Calculated properties

RPBE + transition-state theory with a kT/h prefactor gives an As dangling bond (backed by one Al, one Ga and one In) near the interface of Al2O3 on As-terminated In0.5Ga0.5As(001) (1.0 Å into the In0.5Ga0.5As from interface 2, the lower As-terminated (001) face of In0.5Ga0.5As against Al2O3, total charge 0, reaction: As-H + HF → As-F + H2) (remark: one path at one site in one model; an end point may not be fully relaxed; more than one step, with one saddle converged; not checked against measurements) a log10(k<sub>rev</sub>/s⁻¹) with zero-point energy correction at 125 °C of 11.0 and a log10(k<sub>rev</sub>/s⁻¹) with zero-point energy correction at 400 °C of 12.0. r²SCAN+rVV10 + transition-state theory with a kT/h prefactor predicts that a regular Si-O bond near the interface of HfO2/SiO2 on Si0.75Ge0.25(001) strained to Si (0.5 Å into the amorphous SiO2 from interface 1, the upper (001) face of Si0.75Ge0.25 against SiO2, total charge 0, reaction: Si-O + H2 → Si-H + H-O) (remark: one path at one site in one model; may include a change elsewhere in the stack; not checked against measurements) has a log10(k<sub>rev</sub>/s⁻¹) with zero-point energy correction at 125 °C of 4.0 and a log10(k<sub>rev</sub>/s⁻¹) with zero-point energy correction at 400 °C of 7.9. r²SCAN + transition-state theory with a kT/h prefactor predicts that oxygen vacancy (V_O) close to the interface between amorphous Al<sub>2</sub>O<sub>3</sub> and amorphous InGaZnO<sub>4</sub> (0.4 Å into the amorphous Al2O3 from interface 2, total charge 0, reaction: the O vacancy + H2 → 2 H on its cations) (remark: one path at one site in one model; the H2 is bound to the site; not checked against measurements) has a log10(k<sub>rev</sub>/s⁻¹) with zero-point energy correction at 125 °C of 0.7 and a log10(k<sub>rev</sub>/s⁻¹) with zero-point energy correction at 400 °C of 5.9. r²SCAN + transition-state theory with a kT/h prefactor predicts that oxygen atom at a regular site near the amorphous Al<sub>2</sub>O<sub>3</sub>/amorphous InGaZn<sub>4</sub>O<sub>7</sub> interface (1.3 Å into the amorphous Al2O3 from interface 2, total charge +1, reaction: O-H → H on another O, sought towards the channel's middle) (remark: one path at one site in one model; the products have a lower arrangement; not checked against measurements) has a log10(k<sub>rev</sub>/s⁻¹) with zero-point energy correction at 125 °C of 10.6 and a log10(k<sub>rev</sub>/s⁻¹) with zero-point energy correction at 400 °C of 11.8. HSE06 + transition-state theory with a kT/h prefactor predicts that a Si dangling bond (backed by three O) near the interface of SiO2 on Si(001) (model 2) (2.6 Å into the amorphous SiO2 from interface 1, total charge 0, reaction: Si-H → bare Si + H on a nearby anion) (remark: one path at one site in one model; the products have a lower arrangement; this method missed its lab check) has a log10(k<sub>rev</sub>/s⁻¹) with zero-point energy correction at 125 °C of 3.6 and a log10(k<sub>rev</sub>/s⁻¹) with zero-point energy correction at 400 °C of 7.6. HSE06 + transition-state theory with a kT/h prefactor gives threefold-coordinated Si atom bonded to two Si and one O, close to the interface of HfO<sub>2</sub>/SiO<sub>2</sub> on Si(001) (0.5 Å into the Si from interface 4, the lower (001) face of Si against SiO2, total charge -1, reaction: Si-H + H in a bond of the channel → bare Si + H2) (remark: one path at one site in one model; the bonds that change differ from those named; the products have a lower arrangement; this method missed its lab check) a log10(k<sub>rev</sub>/s⁻¹) with zero-point energy correction at 125 °C of 4.9 and a log10(k<sub>rev</sub>/s⁻¹) with zero-point energy correction at 400 °C of 8.4. HSE06 + transition-state theory with a kT/h prefactor predicts that a near-interfacial dangling bond on a C atom that replaces a top-layer Si and bonds to three other C atoms in SiO<sub>2</sub>-covered polar-face 4H-SiC (model 4) (0.9 Å into the 4H-SiC from interface 1, the Si face, (0001), of 4H-SiC against SiO2, total charge +1, reaction: C-H + H on an anion → bare C + H2) (remark: one path at one site in one model; this method missed its lab check) has a log10(k<sub>rev</sub>/s⁻¹) with zero-point energy correction at 125 °C of 0.9 and a log10(k<sub>rev</sub>/s⁻¹) with zero-point energy correction at 400 °C of 6.0. r²SCAN + transition-state theory with a kT/h prefactor gives a regular O atom near the interface of amorphous SiO2 on amorphous InGaZnO4 (1.6 Å into the amorphous SiO2 from interface 1, total charge +1, reaction: O-H → H on another O, sought towards the channel's middle) (remark: one path at one site in one model; not checked against measurements) a log10(k<sub>rev</sub>/s⁻¹) with zero-point energy correction at 125 °C of 7.4 and a log10(k<sub>rev</sub>/s⁻¹) with zero-point energy correction at 400 °C of 9.9. r²SCAN + transition-state theory with a kT/h prefactor predicts that an As DB (neighbors: 2 Ga, 1 Al) near the Al<sub>2</sub>O<sub>3</sub>/GaAs(001) interface (As-terminated GaAs) (1.0 Å into the GaAs from interface 2, the lower As-terminated (001) face of GaAs against Al2O3, total charge +1, reaction: As-H + H on an anion → bare As + H2) (remark: one path at one site in one model; the bonds that change differ from those named; an end point may not be fully relaxed; more than one step, with one saddle converged; a lower spin state wasn't relaxed; not checked against measurements) has a log10(k<sub>rev</sub>/s⁻¹) with zero-point energy correction at 125 °C of -10.5 and a log10(k<sub>rev</sub>/s⁻¹) with zero-point energy correction at 400 °C of -0.7. r²SCAN + transition-state theory with a kT/h prefactor gives an unsaturated bond on a Si atom bonded to three O atoms, close to the interface of SiO<sub>2</sub> on Si<sub>0.75</sub>Ge<sub>0.25</sub>(001) strained to match Si (3.6 Å into the amorphous SiO2 from interface 2, total charge 0, reaction: Si-Cl + H2O → Si-OH + HCl) (remark: one path at one site in one model; not checked against measurements) a log10(k<sub>rev</sub>/s⁻¹) with zero-point energy correction at 125 °C of -5.2 and a log10(k<sub>rev</sub>/s⁻¹) with zero-point energy correction at 400 °C of 2.4. HISS + transition-state theory with a kT/h prefactor gives oxygen atom at a regular site near the amorphous HfO<sub>2</sub>/amorphous InGaZnO<sub>4</sub> interface (1.4 Å into the amorphous InGaZnO4 from interface 1, total charge +1, reaction: O-H → H on another O, sought towards the channel's middle) (remark: one path at one site in one model; the products have a lower arrangement; not checked against measurements) a log10(k<sub>rev</sub>/s⁻¹) with zero-point energy correction at 125 °C of 10.4 and a log10(k<sub>rev</sub>/s⁻¹) with zero-point energy correction at 400 °C of 11.7. r²SCAN+rVV10 + transition-state theory with a kT/h prefactor gives a Si dangling bond (backed by three Si, a centre of the Pb family) near the interface of Si(001)/Si<sub>2</sub>N<sub>2</sub>O system (0.8 Å into the Si from interface 1, total charge 0, reaction: Si• + H2 → Si-H + H) (remark: one path at one site in one model; the released atom ends up bonded, not free; an end point may not be fully relaxed; more than one step, with one saddle converged; the products have a lower arrangement; the same calculation in HSE06 missed its lab check) a log10(k<sub>rev</sub>/s⁻¹) with zero-point energy correction at 125 °C of 6.3 and a log10(k<sub>rev</sub>/s⁻¹) with zero-point energy correction at 400 °C of 9.2. r²SCAN + transition-state theory with a kT/h prefactor predicts that a Si dangling bond (backed by three Si, a centre of the Pb family) near the interface of Si4O5N2 on Si(001) (0.9 Å into the Si from interface 1, total charge +1, reaction: Si-H → bare Si + H in a nearby bond) (remark: one path at one site in one model; the products have a lower arrangement; the same calculation in HSE06 missed its lab check) has a log10(k<sub>rev</sub>/s⁻¹) with zero-point energy correction at 125 °C of 8.3 and a log10(k<sub>rev</sub>/s⁻¹) with zero-point energy correction at 400 °C of 10.4. HISS + transition-state theory with a kT/h prefactor predicts that a Si dangling bond (backed by two Si and one Ge, a model of the Pb1 centre) near the interface of SiO<sub>2</sub> on Si<sub>0.5</sub>Ge<sub>0.5</sub>(001) pseudomorphic to Si (1.0 Å into the Si0.5Ge0.5 from interface 1, total charge +1, reaction: Si-H + H in a bond of the channel → bare Si + H2) (remark: one path at one site in one model; the same calculation in HSE06 missed its lab check) has a log10(k<sub>rev</sub>/s⁻¹) with zero-point energy correction at 125 °C of 3.9 and a log10(k<sub>rev</sub>/s⁻¹) with zero-point energy correction at 400 °C of 7.8. r²SCAN + transition-state theory with a kT/h prefactor predicts that oxygen vacancy (V_O) close to the interface between amorphous HfO<sub>2</sub> and amorphous InGa<sub>3</sub>Zn<sub>2</sub>O<sub>8</sub> (6.3 Å into the amorphous InGa3Zn2O8 from interface 1, total charge +1, reaction: H in the O vacancy → the vacancy + H on a nearby anion) (remark: one path at one site in one model; the products have a lower arrangement; not checked against measurements) has a log10(k<sub>rev</sub>/s⁻¹) with zero-point energy correction at 125 °C of 3.1 and a log10(k<sub>rev</sub>/s⁻¹) with zero-point energy correction at 400 °C of 7.4. HSE06 + transition-state theory with a kT/h prefactor predicts that a regular O atom near the interface of amorphous Al2O3 on β-Ga2O3(-201) (3.4 Å into the amorphous Al2O3 from interface 2, total charge +1, reaction: O-H → H on another O, sought towards the channel's middle) (remark: one path at one site in one model; the products have a lower arrangement; not checked against measurements) has a log10(k<sub>rev</sub>/s⁻¹) with zero-point energy correction at 125 °C of 10.1 and a log10(k<sub>rev</sub>/s⁻¹) with zero-point energy correction at 400 °C of 11.5. HISS + transition-state theory with a kT/h prefactor predicts that an O vacancy near the interface of amorphous HfO2 on amorphous SiO2 (1.2 Å into the amorphous HfO2 from interface 1, total charge +2, reaction: H in the O vacancy + H on a nearby anion → the vacancy + H2) (remark: one path at one site in one model; an end point may not be fully relaxed; may include a change elsewhere in the stack; not checked against measurements) has a log10(k<sub>rev</sub>/s⁻¹) with zero-point energy correction at 125 °C of 1.7 and a log10(k<sub>rev</sub>/s⁻¹) with zero-point energy correction at 400 °C of 6.5. r²SCAN+rVV10 + transition-state theory with a kT/h prefactor predicts that non-defect Hf-O bond near the interface of a-Al<sub>2</sub>O<sub>3</sub> covered by a-HfO<sub>2</sub> (1.3 Å into the amorphous HfO2 from interface 1, total charge 0, reaction: Hf-O + H2 → Hf-H + H-O) (remark: one path at one site in one model; the bonds that change differ from those named; not checked against measurements) has a log10(k<sub>rev</sub>/s⁻¹) with zero-point energy correction at 125 °C of 4.9 and a log10(k<sub>rev</sub>/s⁻¹) with zero-point energy correction at 400 °C of 8.4. HISS + transition-state theory with a kT/h prefactor gives an O vacancy in the near-interface region of amorphous Al<sub>2</sub>O<sub>3</sub> on (001)-oriented bixbyite In<sub>2</sub>O<sub>3</sub> (2.4 Å into the bixbyite In2O3 from interface 1, total charge +2, reaction: H in the O vacancy + H on a nearby anion → the vacancy + H2) (remark: one path at one site in one model; not checked against measurements) a log10(k<sub>rev</sub>/s⁻¹) with zero-point energy correction at 125 °C of 10.8 and a log10(k<sub>rev</sub>/s⁻¹) with zero-point energy correction at 400 °C of 11.9. HISS + transition-state theory with a kT/h prefactor predicts that oxygen vacancy (V_O) close to the interface between amorphous Al<sub>2</sub>O<sub>3</sub> and amorphous In<sub>3</sub>GaZn<sub>2</sub>O<sub>8</sub> (1.3 Å into the amorphous Al2O3 from interface 1, total charge +1, reaction: H in the O vacancy → the vacancy + H on a nearby anion) (remark: one path at one site in one model; an end point may not be fully relaxed; not checked against measurements) has a log10(k<sub>rev</sub>/s⁻¹) with zero-point energy correction at 125 °C of 0.3 and a log10(k<sub>rev</sub>/s⁻¹) with zero-point energy correction at 400 °C of 5.7. HSE06 + transition-state theory with a kT/h prefactor predicts that an N vacancy near the Si<sub>3</sub>N<sub>4</sub>/polar-GaN interfaces (3.9 Å into the GaN from interface 1, the Ga face, (0001), of GaN against Si3N4, total charge +1, reaction: the N vacancy + H2 → 2 H on its cations) (remark: one path at one site in one model; not checked against measurements) has a log10(k<sub>rev</sub>/s⁻¹) with zero-point energy correction at 125 °C of -14.1 and a log10(k<sub>rev</sub>/s⁻¹) with zero-point energy correction at 400 °C of -2.8. HSE06 + transition-state theory with a kT/h prefactor gives an Si2=N• dangling bond near the Si<sub>3</sub>N<sub>4</sub>/Si(001) interface (0.1 Å into the Si from interface 2, total charge +1, reaction: N-H → bare N + H in a nearby bond) (remark: one path at one site in one model; the products have a lower arrangement; not checked against measurements) a log10(k<sub>rev</sub>/s⁻¹) with zero-point energy correction at 125 °C of 8.7 and a log10(k<sub>rev</sub>/s⁻¹) with zero-point energy correction at 400 °C of 10.7. r²SCAN+rVV10 + transition-state theory with a kT/h prefactor gives a regular Si-O bond near the interface of SiO2 on the polar faces of GaN (1.3 Å into the amorphous SiO2 from interface 1, the Ga face, (0001), of GaN against SiO2, total charge 0, reaction: Si-O + H2O → Si-OH + H-O) (remark: one path at one site in one model; an end point may not be fully relaxed; more than one step, with one saddle converged; the products have a lower arrangement; not checked against measurements) a log10(k<sub>rev</sub>/s⁻¹) with zero-point energy correction at 125 °C of -13.2 and a log10(k<sub>rev</sub>/s⁻¹) with zero-point energy correction at 400 °C of -2.3. HISS + transition-state theory with a kT/h prefactor gives an O-vacancy defect near the Hf<sub>0.5</sub>Zr<sub>0.5</sub>O<sub>2</sub>(100) (orthorhombic)/SiO<sub>2</sub> (amorphous) interface (5.0 Å into the amorphous SiO2 from interface 1, total charge 0, reaction: Si-Si + a free H atom → Si• + H-Si, or a bridge of H) (remark: one path at one site in one model; may include a change elsewhere in the stack; not checked against measurements) a log10(k<sub>rev</sub>/s⁻¹) with zero-point energy correction at 125 °C of -2.3 and a log10(k<sub>rev</sub>/s⁻¹) with zero-point energy correction at 400 °C of 4.2. r²SCAN + transition-state theory with a kT/h prefactor gives oxygen vacancy (V_O) close to the interface between amorphous Al<sub>2</sub>O<sub>3</sub> and amorphous SiO<sub>2</sub> (5.2 Å into the amorphous Al2O3 from interface 1, total charge +1, reaction: H in the O vacancy → the vacancy + H on a nearby anion) (remark: one path at one site in one model; the products have a lower arrangement; not checked against measurements) a log10(k<sub>rev</sub>/s⁻¹) with zero-point energy correction at 125 °C of 9.7 and a log10(k<sub>rev</sub>/s⁻¹) with zero-point energy correction at 400 °C of 11.2. HISS + transition-state theory with a kT/h prefactor predicts that oxygen vacancy (V_O) close to the interface between amorphous Al<sub>2</sub>O<sub>3</sub> and amorphous InGa<sub>3</sub>Zn<sub>2</sub>O<sub>8</sub> (6.7 Å into the amorphous InGa3Zn2O8 from interface 2, total charge +2, reaction: H in the O vacancy + H on a nearby anion → the vacancy + H2) (remark: one path at one site in one model; not checked against measurements) has a log10(k<sub>rev</sub>/s⁻¹) with zero-point energy correction at 125 °C of 9.5 and a log10(k<sub>rev</sub>/s⁻¹) with zero-point energy correction at 400 °C of 11.1. r²SCAN + transition-state theory with a kT/h prefactor gives oxygen atom at a regular site near the amorphous HfO<sub>2</sub>/amorphous In<sub>3</sub>GaZn<sub>2</sub>O<sub>8</sub> interface (1.7 Å into the amorphous In3GaZn2O8 from interface 1, total charge +1, reaction: O-H → H on another O, sought towards the channel's middle) (remark: one path at one site in one model; the products have a lower arrangement; not checked against measurements) a log10(k<sub>rev</sub>/s⁻¹) with zero-point energy correction at 125 °C of 9.3 and a log10(k<sub>rev</sub>/s⁻¹) with zero-point energy correction at 400 °C of 11.0.